Computed values

- Sr6Ag2Au (P21/c): r2SCAN cell volume per atom 40.0 Å^3/atom